With optB88-vdW//rev-vdW-DF2, we obtain for the loss of one H atom from adsorbed CH₃CH to the Ir(211) surface, leaving CH₂CH* and H* (remark: not checked against measurements) a surface reaction energy ΔE, each adsorbate in its own cell of -0.49 eV. Calculations on the reaction Mo(NtBu)2(NMe2)2 → C12H29MoN4* + H* (by C-H scission; Mo(NtBu)2(NMe2)2 = bis(tert-butylimido)bis(dimethylamido)molybdenum) on pristine W(110) (1.48 nm² periodic slab model) with RPBE//r2SCAN+rVV10 (remark: not checked against measurements) yield an energy change from isolated reactants to adsorbed products, surface annealed of -1.37 eV. Calculations on the reaction TaN* → Ta* + N* on N-terminated ε-TaN(10-11) with rev-vdW-DF2 (remark: this method puts whole depositions too far uphill) yield a surface reaction energy ΔE, each adsorbate in its own cell of 1.29 eV. Calculations on the reaction MoO2Cl2 → MoO2Cl* + Cl* at a full inhibitor layer of hexamethyldisilazane (bound by SiMe3(NHSiMe3) → SiC3H10N* + SiC3H9*; 1.3 per nm²) on bare Mo(110) (1.54 nm² cell) with rev-vdW-DF2//r2SCAN+rVV10 (remark: not checked against measurements; the inhibitors move aside, over an unknown barrier) yield a reaction energy from the separated reactants to the adsorbed products of -3.72 eV. Calculations on the surface reaction Mo(NH)(CO)₂(ads) → Mo(CO)₂(ads) + NH(ads) on Mo/N-terminated β-Mo₂N(001) with optB88-vdW//rev-vdW-DF2 (remark: this method puts whole depositions too far uphill; the surface itself rearranges) yield a surface reaction energy ΔE, each adsorbate in its own cell of -0.36 eV. With r2SCAN+rVV10//rev-vdW-DF2, we obtain for the reaction cyclo[CH2CH2CH2CH2CH]* → cyclo[CH2CH2CH2CHCH]* + H* on Si-terminated C49-TiSi2(021) (axes a < c < b) (remark: not checked against measurements) a surface reaction energy ΔE, each adsorbate in its own cell of 0.06 eV. With rev-vdW-DF2 on r2SCAN+rVV10 geometries, we obtain for the reaction Si-O + HF → Si-F + H-O of one molecule with one Si-O bond in non-crystalline SiO₂ (lowest of all such bonds tested) (remark: the same calculation in r2SCAN+rVV10 missed its lab check on reaction energies; a learned potential made the glass) an energy change on reaction, starting from the free gas and the gas-free glass (negative when favoured) of -0.98 eV. Calculations on the reaction SiH2* → SiH* + H* (decomposition of an adsorbed fragment; the group's H moves to a surface Ge atom that is two bonds from its site) bridging the two atoms of one dimer (Ge and Ge) on otherwise clean Ge(001)-(2×1) surface (2.56 nm² simulation cell) with r2SCAN+rVV10 (remark: not checked against measurements) yield a reaction energy of 0.31 eV. With RPBE//r2SCAN+rVV10, we obtain for the reaction MoO2Cl2 → MoOCl2* + O* on bare Ru(10-10) (0.92 nm² cell) (remark: not checked against measurements; its electronic state is in doubt; r2SCAN+rVV10's magnetism here may be an artefact) an energy change from isolated reactants to adsorbed products, surface annealed of -1.86 eV. With rev-vdW-DF2//r2SCAN+rVV10, we obtain for the reaction O-H* + TiCl4 → O-TiCl3* + HCl on H/O/TiN(111) with a full O layer on the next-layer N sites and an H:O ratio of 1:3, H sitting on O (0.93 nm² periodic slab model) (remark: not checked against measurements; a structure isn't fully relaxed) a reaction energy from the separated reactants to the adsorbed products of -0.40 eV, a reaction energy from the separated reactants to the separated products of -0.20 eV and a product desorption energy of 0.20 eV. Calculations on the elementary step CH₃O* → HCHO* + H* at the Al/Sc-terminated (111) surface of Al₃Sc with r2SCAN+rVV10//rev-vdW-DF2 (remark: not checked against measurements) yield a surface reaction energy ΔE, each adsorbate in its own cell of 0.26 eV. With optB88-vdW//rev-vdW-DF2, we obtain for the reaction Ta(C2H4)F4* → TaF4* + C2H4* on Al-terminated Al3Ta(110) (remark: this method puts whole depositions too far uphill) a surface reaction energy ΔE, each adsorbate in its own cell of 0.36 eV. With rev-vdW-DF2 on r2SCAN+rVV10 geometries, we obtain for the reaction B-N + H2O → B-OH + H-N of one molecule with one B-N bond in amorphous SiBCN with 8 at.% H (Si₂₈B₂₄N₅₄C₈H₁₀ model) (single 1.45 Å bond chosen for low E_TS, 3 N around the attacked B, 1 H and 2 B around the leaving N, whose other bonds make 104° and 118° with this one) (remark: the same calculation in r2SCAN+rVV10 missed its lab check on reaction energies; the glass is a bond-switching model; this glass's gap and easiest reactions may be those of defects; the attacked bond doesn't fully break) an energy change on reaction, starting from the free gas and the gas-free glass (negative when favoured) of -2.03 eV. Calculations on the reaction SiH2CH3* → SiH(CH3)* + H* (decomposition of an adsorbed fragment; the group's H moves to a surface Si atom that is bonded to its site, and its Si atom bonds to a surface Si atom that is bonded to its site) at neighbouring atoms of two dimers in one row (Si-SiH2CH3 and Si-H) on otherwise clean Si(001)-(2×1) surface (2.36 nm² simulation cell) with RPBE//r2SCAN+rVV10 (remark: not checked against measurements; a bare dimer is flat rather than buckled in some state; a structure isn't fully relaxed; its electronic state is in doubt) yield a reaction energy to the product at the most stable site found of -0.51 eV. Calculations on the loss of one H atom from adsorbed SiHCl₃ to the Ni(111) surface, leaving SiCl₃* and H* with r2SCAN+rVV10//rev-vdW-DF2 (remark: not checked against measurements) yield a surface reaction energy ΔE, each adsorbate in its own cell of -1.58 eV. With optB88-vdW//rev-vdW-DF2, we obtain for BH₃* → BH₂* + H* on Rh(111) precovered with 7.0 Cl/nm² (periodic surface cell of 1.01 square nanometres) (remark: not checked against measurements) a surface reaction energy ΔE, each adsorbate in its own cell of -0.28 eV. Calculations on the reaction MoH2(Cp)* → MoH(Cp)* + H* on Si-terminated hexagonal MoSi2(10-11) with optB88-vdW//rev-vdW-DF2 (remark: this method puts whole depositions too far uphill) yield a surface reaction energy ΔE, each adsorbate in its own cell of -0.25 eV. Calculations on the dissociation step *CH₃N(CH)CCH → *CH₃NCCH + *CH on the (110) facet of CoAl terminated by both Al and Co with optB88-vdW//rev-vdW-DF2 (remark: not checked against measurements) yield a surface reaction energy ΔE, each adsorbate in its own cell of -0.15 eV. With RPBE//rev-vdW-DF2, we obtain for the reaction Al(Me-amd)(C2H5)* → Al(Me-amd)* + C2H5* on Al-terminated θ-CuAl2(001) (Me-amd: N,N'-dimethylacetamidinate) (remark: this method puts whole depositions too far uphill) a surface reaction energy ΔE, each adsorbate in its own cell of 0.46 eV. Calculations on the reaction O-H* + SiMe3(NMe2) → O-SiMe3* + HNMe2 (SiMe3(NMe2) = (dimethylamino)trimethylsilane) on hydroxylated monoclinic HfO2(-111), with 2.3 terminal OH and 2.3 bridging OH per nm² (1.31 nm² cell) with rev-vdW-DF2//r2SCAN+rVV10 (remark: not checked against measurements; the reference surface relaxed to a lower form) yield a reaction energy from the separated reactants to the adsorbed products of -1.22 eV, a reaction energy from the separated reactants to the separated products of -0.94 eV and a product desorption energy of 0.29 eV. Calculations on the reaction Mo(CO)6 → Mo(CO)5* + CO at a full inhibitor layer of ethanol (bound by EtOH + OH* → C2H5O* + H2O; 5.4 per nm²) on amorphous Al₂O₃ surface bearing 7.2 OH groups per nm² (1.11 nm² periodic slab model) with optB88-vdW//r2SCAN+rVV10 (remark: not checked against measurements; a surface atom is drawn up, over an unknown barrier; one patch of a glass that a learned potential made; the slab has a lower form) yield a reaction energy from the separated reactants to the adsorbed products of 1.59 eV and a reaction energy from the separated reactants to the separated products of 1.70 eV. With HSE06-D3(BJ)//r2SCAN+rVV10, we obtain for the reaction [C5H13O2Si]* + Ru(tmm)(CO)3 → [C5H13O2Si]Ru(tmm)(CO)2* + CO (Ru(tmm)(CO)3 = tricarbonyl(trimethylenemethane)ruthenium) at a full inhibitor layer of trimethoxy(propyl)silane (bound by Si(nPr)(OMe)3 + H* → SiC5H13O2* + CH4O; 2.0 per nm²), less one molecule per cell, on amorphous WO₃ with 4.1 × 10¹⁴ OH/cm² (model of W native oxide) (1.46 nm² periodic slab model) (remark: not checked against measurements; one patch of a glass that a learned potential made) a reaction energy from the separated reactants to the adsorbed products of 0.73 eV and a reaction energy from the separated reactants to the separated products of 0.98 eV. Calculations on SiI₃CH₃(a) → CH₃(a) + SiI₃(a) at the Si-terminated Mo₃Si(110) surface with rev-vdW-DF2 (remark: not checked against measurements) yield a surface reaction energy ΔE, each adsorbate in its own cell of -0.06 eV. With r2SCAN+rVV10//rev-vdW-DF2, we obtain for the dissociation step *Al(CH₂CHCH₂)(C₂H₅) → *Al(C₂H₅) + *CH₂CHCH₂ on the (110) facet of IrAl terminated by both Al and Ir (remark: this method puts whole depositions too far uphill) a surface reaction energy ΔE, each adsorbate in its own cell of -0.51 eV. With r2SCAN+rVV10//rev-vdW-DF2, we obtain for loss of one H atom from adsorbed HCN to the surface, forming CN* and H*, on Al-terminated RuAl(100) (remark: not checked against measurements) a surface reaction energy ΔE, each adsorbate in its own cell of 0.41 eV. With RPBE//rev-vdW-DF2, we obtain for the reaction Si2H6* + F* → SiH3SiH2* + HF* on Si-terminated TaSi2(10-12) (remark: not checked against measurements; an adsorbate has partly split) a surface reaction energy ΔE, each adsorbate in its own cell of 0.82 eV. Calculations on the loss of one H atom from adsorbed CH₂C(O)CH₂O to the Cu(111) surface, leaving CH₂C(O)CHO* and H* with optB88-vdW//rev-vdW-DF2 (remark: not checked against measurements) yield a surface reaction energy ΔE, each adsorbate in its own cell of 0.39 eV. Calculations on the reaction Ti(C6H6)* → Ti(cyclo[CCHCHCHCHCH])* + H* on Al-terminated Al3Ti(110) with RPBE//rev-vdW-DF2 (remark: this method puts whole depositions too far uphill) yield a surface reaction energy ΔE, each adsorbate in its own cell of 0.98 eV. With RPBE//rev-vdW-DF2, we obtain for the reaction NiCp2* → Ni(Cp)* + (Cp)* on Ni-terminated δ-Ni2Si(100) (axes b < a < c) (remark: this method puts whole depositions too far uphill) a surface reaction energy ΔE, each adsorbate in its own cell of -1.60 eV. Calculations on the reaction Ni(tmeda)Cl* + Al(CH3)2Cl2* → Ni(tmeda)(CH3)Cl* + Al(CH3)Cl2* on Al/Ni-terminated NiAl(110) (tmeda: tetramethylethylenediamine) with optB88-vdW//rev-vdW-DF2 (remark: this method puts whole depositions too far uphill; a bond is so stretched that an adsorbate may be little more than its pieces) yield a surface reaction energy ΔE, each adsorbate in its own cell of 0.50 eV. Calculations on the reaction Si-CH3 + H2 → Si-H + CH4 of one molecule with one Si-CH3 bond in porous organosilicate glass (SiCOH) with two methyl groups to three Si (modelled as Si27C18O45H54) (lowest found in a search over such bonds) with r2SCAN on r2SCAN+rVV10 geometries (remark: the same calculation in r2SCAN+rVV10 missed its lab check on reaction energies; the glass is a bond-switching model) yield a reaction energy (relative to the gas-phase molecule and pristine glass, by-product in the gas phase, negative if exothermic) of -0.23 eV. With optB88-vdW//rev-vdW-DF2, we obtain for the reaction CH₃CC* → CH₂CC* + H* on Ru/Si-terminated CsCl-type RuSi(110) (remark: not checked against measurements) a surface reaction energy ΔE, each adsorbate in its own cell of 0.47 eV.